compound & symmetry & case & experimental value & theory & remark & result \\
\hline
BN & P63/mmc & biaxially strained by +2.4% in the (0001) plane & unstrained BN (hexagonal (layered), P63/mmc): a = 2.504, c = 6.661 Å & rVV10 & doubtful & unit-cell edge length c 6.715 Å \\
zirconium niobium carbide (Zr3Nb3C4) & P3m1 & under 5 GPa & - & DFT-r2SCAN & doubtful & unit-cell edge length c 15.73 Å \\
lithium zirconium oxide (Li8ZrO6) & R-3 & under 9 GPa & - & DFT-PBEsol & doubtful & unit-cell edge length c 15.06 Å \\
hcp Ru & - & biaxially strained by -1.5% in the (10-10) plane & unstrained Ru (P63/mmc): density 12.44 g/cm³; unstrained Ru (hcp, P63/mmc): a = 2.706, c = 4.282 Å (293 K) & DFT-r2SCAN & - & unit-cell edge length c 4.200 Å; calculated density 12.65 g/cm³; average nearest-neighbour interatomic distance 2.612 Å; distance from ruthenium to the closest atom in its first coordination shell 2.612 Å; maximum first-shell bond length around ruthenium 2.718 Å; strain perpendicular to the (10-10) plane 0.963 % \\
intermetallic RuCoAl2 & I4/mmm & -1% uniaxial deformation along [100] & - & DFT-PBEsol & - & unit-cell edge length c 11.72 Å; calculated density 7.263 g/cm³; average nearest-neighbour interatomic distance 2.503 Å; distance from cobalt to the closest atom in its first coordination shell 2.502 Å; maximum first-shell bond length around cobalt 2.529 Å; avg. transverse strain εT 0.258 % \\
ordered W0.75Mo0.25O3 & P4 & biaxially strained by -1% in the (100) plane & - & DFT-PBEsol & - & unit-cell edge length c 7.843 Å; calculated density 6.565 g/cm³; average nearest-neighbour interatomic distance 1.819 Å; distance from molybdenum to the closest atom in its first coordination shell 1.729 Å; maximum first-shell bond length around molybdenum 1.894 Å; strain perpendicular to the (100) plane 0.217 % \\
tin lead germanide (SnPbGe2) & P-4m2 & -0.75% uniaxial deformation along [100] & - & DFT-PBE & - & unit-cell edge length c 6.354 Å; calculated density 6.192 g/cm³; average nearest-neighbour interatomic distance 2.722 Å; distance from tin to the closest atom in its first coordination shell 2.705 Å; maximum first-shell bond length around tin 2.710 Å; avg. transverse strain εT 0.205 % \\
aluminum vanadium oxide (AlVO4) & I-4m2 & biaxially strained by +1% in the (100) plane & - & DFT-PBE & - & unit-cell edge length c 9.242 Å; calculated density 3.716 g/cm³; average nearest-neighbour interatomic distance 1.882 Å; distance from vanadium to the closest atom in its first coordination shell 1.869 Å; maximum first-shell bond length around vanadium 1.901 Å; strain perpendicular to the (100) plane -0.630 % \\